Calculated properties

According to RPBE at r²SCAN's lattice, Se on Si's site next to interstitial Cl in diamond cubic Si (Fd-3m) (charge +1, Cs symmetry, local vibrational mode: the only one, mainly a stretch of Si-Cl) has a harmonic frequency calculated in the 64-atom host supercell with one k-point of 539 cm⁻¹.
At the rev-vdW-DF2 level, the band of the antisymmetric Hf-Cl stretch of Cl bonded to Hf (one mode per cell) at the reacting site before the step O-HfCl3* + H2S → O-HfCl2(SH)* + HCl (earlier: HfCl4 binds at O-H and loses Cl as HCl) on α-cristobalite SiO2(101) slab bearing 4.9 single silanols (≡Si-OH) per square nanometer of surface (slab model with a cell area of 1.6 nm²) (remark: such values missed their lab check in r2SCAN+rVV10; less sure, as it couples to atoms that were held) shows a harmonic frequency of 347 cm⁻¹.